Calculated properties

Crystal & System & Method & Remark & Electric quadrupole coupling constant C_Q of the O-17 nucleus [MHz] \\
\hline
amorphous InGaZnO4 & O atom (bonded to 2 In and 1 Ga; 3.94 Å from the defect) at an O vacancy holding two H (charge +2; as one H on metal and a hydroxyl; the missing O was bonded to 3 In; nearest metals In at 2.0 Å, In at 2.1 Å, In at 2.3 Å, Zn at 3.1 Å and In at 3.2 Å) & LAK on r2SCAN geometries & such values missed their lab check; a learned potential made the glass; the sign means little, as η is near 1 & 3.36 \\